Simulation summary

Calculations on Cr substituting for Mo at a ⟨100⟩ edge dislocation in Mo [Im-3m] (b = ⟨100⟩, line direction ⟨011⟩, slip plane (011), defect spacing of 8.9 Å along the line) with DFT (PBEsol) yield a shortest bond length of Cr at the dislocation core of 2.43 angstrom, a Löwdin charge on Cr at the dislocation core of 0.27 e, a distance r from the core center, most stable site of 1.7 angstrom and an excess Voronoi volume of the lowest-energy site, evaluated in the undecorated dislocation core of -6.2 %.